Ga2Al2As3Sb (space group P3m1); DFT-r2SCAN; bulk modulus B 68 GPa
Ni7Cd (space group Fm-3m), on the lattice of Ni7Zn; DFT-r2SCAN (remark: doubtful); bulk modulus B 266 GPa
V6WFe (space group Amm2); SevenNet-l3i5 (machine-learned potential); bulk modulus B 195 GPa
Co4Cu (space group R-3m); EAM (force field); bulk modulus B 161 GPa